[DFT-LDA] perovskite NaSbO₃, input geometry: Pna21, No. 33 (remark: doubtful: it includes the strain energy of another functional's geometry): energy relative to the Pnma structure = -0.01 meV/atom
[rev-vdW-DF2] rock salt GeS: energy relative to the Pnma structure = 42.85 meV/atom